At the DFT (LDA) level, Pca2₁ Hf0.5Zr0.5O2 with 6.25% Ti on the cation sites (on a (111) polar-phase template at +3% epitaxial strain, in its own energetically favored orientation, one Hf15Zr15Ti2O64 quasirandom configuration) (remark: not checked against measurements) shows a calculated band gap (counting any defect levels) of 2.98 eV.
At the rev-vdW-DF2//r2SCAN+rVV10 level, the reaction O-H* + Hf(NMe2)4 → O-Hf(NMe2)3* + HNMe2 (Hf(NMe2)4 = tetrakis(dimethylamido)hafnium) on amorphous InGaZnO4 with 6.9 OH per nm² (1.16 nm² cell) (remark: r2SCAN+rVV10 missed its lab check on barriers; a lower path may exist; a lower, reacted state exists; one patch of a glass that a learned potential made; the slab has a lower form) shows a reaction barrier from the adsorbed state of 0.74 eV.
According to rev-vdW-DF2, MoO2(CH3)Cl* → MoO2Cl* + CH3* on Mo(111) (remark: this method missed its lab check) has a forward barrier Ea,fwd, referenced to the adsorbed reactant of 0.04 eV.
According to ωB97M-V//ωB97X-D3(BJ), the gas-phase dissociation Ti(SMe)4⁺ (rearranged) → Ti(SMe)3 + SMe⁺ (remark: not checked against measurements) has a fragmentation energy at 0 K of 3.88 eV.
At the DFT-r2SCAN level, Pt (space group Fm-3m) (shear plane (111), shear direction [-1-12], remaining stresses zero) (remark: a lower, probably false magnetic state was set aside) shows a strain energy at 1.4% shear strain of 0.4 meV atom⁻¹ and a strain energy at 3.5% shear strain of 2.9 meV atom⁻¹.
According to LAK + Boltzmann transport with a constant mean free path, La1 Rh3 (space group P63/mmc) (r2SCAN lattice parameters and atomic positions) (remark: not checked against measurements) has a transverse orbital magnetoresistance ratio averaged over three axes for field times mean free path of 100 T nm of 4.8 %, a transverse orbital magnetoresistance ratio averaged over three axes for field times mean free path of 1000 T nm of 79 %, a three-axis-averaged longitudinal orbital magnetoresistance at Bλ = 100 T·nm of 2.0 % and a three-axis-averaged longitudinal orbital magnetoresistance at Bλ = 1000 T·nm of 20 %.
At the r2SCAN ΔSCF on r2SCAN+rVV10 geometries level, a C atom (in C2H7NOZr; bonded to 3 H and N; one of 2 alike) of the adsorbed product of the step (O)2Zr(NMe2)2* + H2O → (O)2Zr(NMe2)(OH)* + HNMe2 (earlier: Zr(NMe2)4 binds at O-H and loses NMe2 as HNMe2, then the grafted group loses NMe2 as HNMe2 to another O-H) on surface-hydroxylated m-ZrO2(-111) (4.5 OH_br/nm²) (0.75 nm⁻² coverage) (remark: not checked against measurements; the product may have lower forms) shows a C 1s core-electron binding energy shift (ΔCEBE) from C attached to 3 H and one N in gaseous Zr(N(CH3)2)4 of -1.27 eV, a C 1s initial-state CLS (vs. C bonded to 3 H and N in gas-phase TDMAZr) of -0.24 eV and a final-state (screening) part of the C 1s shift (relative to C bonded to 3 H and N in gaseous Zr(NMe2)4) of -1.03 eV.
At the B2GP-PLYP-D3(BJ)//ωB97X-D3(BJ) level, the gas-phase dissociative electron attachment e⁻ + GaCl3(py) → GaCl2(py)⁻ (as loosely held pieces) + Cl (py: pyridine) (remark: not checked against measurements) shows a thermochemical onset at 0 K of 2.21 eV.